Simulation summary

PET-OMat-S (machine-learned potential) run on Fe3Au3O8 (R32) finished: arithmetic mean of the Voigt and Reuss shear moduli = 24.34 GPa, polycrystalline Young's modulus (Hill) = 69.05 GPa, elastic stiffness c11 = 172.9 GPa, elastic stiffness c12 = 112.1 GPa, elastic stiffness c13 = 134.6 GPa, elastic stiffness c33 = 164.5 GPa
GGA-PBEsol run on GaBNP (P3m1) finished: arithmetic mean of the Voigt and Reuss shear moduli = 120.0 GPa, polycrystalline Young's modulus (Hill) = 290.4 GPa, elastic stiffness c11 = 353.6 GPa, elastic stiffness c12 = 79.33 GPa, elastic stiffness c13 = 49.57 GPa
PET-OMAD-S (machine-learned potential) run on In3GaN3Sb (Pm) finished: arithmetic mean of the Voigt and Reuss shear moduli = 27.31 GPa, polycrystalline Young's modulus (Hill) = 71.98 GPa, Poisson's ratio νH in the Hill approximation = 0.318, isotropic aggregate VP = 4.007 km s⁻¹, polycrystalline shear wave velocity = 2.071 km s⁻¹, Debye temperature ΘD from the average sound velocity = 259.4 K
PET-MAD-S 1.6 (machine-learned potential) run on Sc3La (Fm-3m) finished: arithmetic mean of the Voigt and Reuss shear moduli = 14.18 GPa, polycrystalline Young's modulus (Hill) = 38.00 GPa, elastic stiffness c11 = 44.24 GPa, elastic stiffness c12 = 37.28 GPa, elastic stiffness c44 = 32.44 GPa, Poisson's ratio νH in the Hill approximation = 0.340
GGA-PBE run on ordered Cd0.75Zn0.25S0.75Se0.25 (P3m1) finished: arithmetic mean of the Voigt and Reuss shear moduli = 18.79 GPa, polycrystalline Young's modulus (Hill) = 50.54 GPa, elastic stiffness c11 = 79.60 GPa, elastic stiffness c12 = 43.43 GPa, elastic stiffness c13 = 36.83 GPa
GGA-PBEsol run on Ba3Ge2 (P4_32_12) finished: arithmetic mean of the Voigt and Reuss shear moduli = 16.70 GPa, polycrystalline Young's modulus (Hill) = 42.71 GPa, elastic stiffness c11 = 51.76 GPa, elastic stiffness c12 = 18.39 GPa, elastic stiffness c13 = 22.29 GPa
r²SCAN run on hexagonal diamond Si (P63/mmc) finished: arithmetic mean of the Voigt and Reuss shear moduli = 67.32 GPa, polycrystalline Young's modulus (Hill) = 164.0 GPa, elastic stiffness c11 = 197.9 GPa, elastic stiffness c12 = 54.15 GPa, elastic stiffness c13 = 35.58 GPa [expt.: Si (Fd-3m): Young's modulus = 169 GPa (along cantilever length); Si (phase not stated): shear modulus = 66.5 GPa (isotropic average)]
GGA-PBEsol run on HfSiC2 (P6_3mc) finished: arithmetic mean of the Voigt and Reuss shear moduli = 57.10 GPa, polycrystalline Young's modulus (Hill) = 154.2 GPa, elastic stiffness c11 = 290.4 GPa, elastic stiffness c12 = 98.21 GPa, elastic stiffness c13 = 125.5 GPa
MACE-MPA-0 (machine-learned potential) run on La3Y3TaNbS14 (P1) finished: arithmetic mean of the Voigt and Reuss shear moduli = 22.70 GPa, polycrystalline Young's modulus (Hill) = 59.80 GPa, Poisson's ratio νH in the Hill approximation = 0.317, isotropic aggregate VP = 4.366 km s⁻¹, polycrystalline shear wave velocity = 2.260 km s⁻¹, Debye temperature ΘD from the average sound velocity = 261.6 K
MACE-MPA-0 (machine-learned potential) run on InCuGa2O4 (P-6m2) finished: arithmetic mean of the Voigt and Reuss shear moduli = 55.44 GPa, polycrystalline Young's modulus (Hill) = 145.1 GPa, elastic stiffness c11 = 217.1 GPa, elastic stiffness c12 = 87.69 GPa, elastic stiffness c13 = 53.88 GPa, elastic stiffness c33 = 319.2 GPa
MACE-MPA-0 (machine-learned potential) run on BiRuO3 (R3c) finished: arithmetic mean of the Voigt and Reuss shear moduli = 36.33 GPa, polycrystalline Young's modulus (Hill) = 99.24 GPa, elastic stiffness c11 = 211.5 GPa, elastic stiffness c12 = 155.1 GPa, elastic stiffness c13 = 92.71 GPa, elastic stiffness c33 = 116.0 GPa
MACE-MPA-0 (machine-learned potential) run on Ta4TiNbC2N4 (P3m1) finished: arithmetic mean of the Voigt and Reuss shear moduli = 97.67 GPa, polycrystalline Young's modulus (Hill) = 265.1 GPa, elastic stiffness c11 = 547.1 GPa, elastic stiffness c12 = 235.6 GPa, elastic stiffness c13 = 162.9 GPa, elastic stiffness c33 = 563.2 GPa
MACE-MPA-0 (machine-learned potential) run on Y2O3 (Pbcn), on the lattice of In2O3 finished: arithmetic mean of the Voigt and Reuss shear moduli = 59.53 GPa, polycrystalline Young's modulus (Hill) = 164.8 GPa [expt.: unstrained Y2O3 (Ia-3): shear modulus = 67 GPa, Young's modulus = 180 GPa (ceramic, 298 K)]
SevenNet-l3i5 (machine-learned potential) run on In2PSb (R3m) finished: arithmetic mean of the Voigt and Reuss shear moduli = 18.90 GPa, polycrystalline Young's modulus (Hill) = 49.48 GPa, elastic stiffness c11 = 68.25 GPa, elastic stiffness c12 = 29.93 GPa, elastic stiffness c13 = 27.97 GPa, elastic stiffness c33 = 80.49 GPa
MACE-MPA-0 (machine-learned potential) run on SiNb2N3 (P-3m1) finished: arithmetic mean of the Voigt and Reuss shear moduli = 136.4 GPa, polycrystalline Young's modulus (Hill) = 353.6 GPa, elastic stiffness c11 = 489.6 GPa, elastic stiffness c12 = 255.9 GPa, elastic stiffness c13 = 153.6 GPa, elastic stiffness c33 = 506.7 GPa
LDA run on palladium ditelluride (PdTe2) (Pa-3) finished: arithmetic mean of the Voigt and Reuss shear moduli = 33.14 GPa, polycrystalline Young's modulus (Hill) = 89.64 GPa, elastic stiffness c11 = 146.0 GPa, elastic stiffness c12 = 78.71 GPa, elastic stiffness c44 = 32.82 GPa, Poisson's ratio νH in the Hill approximation = 0.352
GFN1-xTB (tight binding) run on IrCo3Si4 (R3) finished: arithmetic mean of the Voigt and Reuss shear moduli = 61.69 GPa, polycrystalline Young's modulus (Hill) = 165.2 GPa, elastic stiffness c11 = 257.7 GPa, elastic stiffness c12 = 135.8 GPa, elastic stiffness c13 = 130.1 GPa, elastic stiffness c33 = 230.8 GPa
PBE+D3(BJ) run on ordered Cd0.5Zn0.5Cl2 (P2/m) finished: arithmetic mean of the Voigt and Reuss shear moduli = 10.94 GPa, polycrystalline Young's modulus (Hill) = 28.41 GPa, Poisson's ratio νH in the Hill approximation = 0.298
PET-OMAD-S (machine-learned potential) run on RbSr2AsI2 (P-6m2) finished: arithmetic mean of the Voigt and Reuss shear moduli = 12.01 GPa, polycrystalline Young's modulus (Hill) = 30.31 GPa, elastic stiffness c11 = 34.58 GPa, elastic stiffness c12 = 18.53 GPa, elastic stiffness c13 = 10.52 GPa, elastic stiffness c33 = 42.75 GPa
PET-OMat-S (machine-learned potential) run on RuPtAg2Al8 (C2) finished: arithmetic mean of the Voigt and Reuss shear moduli = 19.98 GPa, polycrystalline Young's modulus (Hill) = 56.39 GPa
SevenNet-l3i5 (machine-learned potential) run on ordered In0.4Ga0.6Sb (R3m) finished: arithmetic mean of the Voigt and Reuss shear moduli = 14.97 GPa, polycrystalline Young's modulus (Hill) = 38.32 GPa, elastic stiffness c11 = 52.29 GPa, elastic stiffness c12 = 19.90 GPa, elastic stiffness c13 = 16.17 GPa, elastic stiffness c33 = 52.60 GPa
PET-OMAD-S (machine-learned potential) run on YHg (Pm-3m) finished: arithmetic mean of the Voigt and Reuss shear moduli = 26.66 GPa, polycrystalline Young's modulus (Hill) = 70.63 GPa, elastic stiffness c11 = 90.44 GPa, elastic stiffness c12 = 55.45 GPa, elastic stiffness c44 = 35.36 GPa, Poisson's ratio νH in the Hill approximation = 0.325
PBE+D3(BJ) run on zinc monoxide (ZnO) (F-43m) finished: arithmetic mean of the Voigt and Reuss shear moduli = 37.79 GPa, polycrystalline Young's modulus (Hill) = 103.7 GPa, elastic stiffness c11 = 159.5 GPa, elastic stiffness c12 = 123.7 GPa, elastic stiffness c44 = 61.90 GPa [expt.: ZnO (wurtzite, P63mc): Young's modulus = 124 GPa (Voigt average from measured single-crystal stiffnesses); ZnO (zincite, P63mc): shear modulus = 46.8 GPa (single crystal, 298 K)]
PET-MAD-S 1.6 (machine-learned potential) run on Li2CdSiSe4 (I-4) finished: arithmetic mean of the Voigt and Reuss shear moduli = 15.82 GPa, polycrystalline Young's modulus (Hill) = 41.26 GPa, elastic stiffness c11 = 49.17 GPa, elastic stiffness c12 = 23.66 GPa, elastic stiffness c13 = 30.53 GPa, elastic stiffness c33 = 49.54 GPa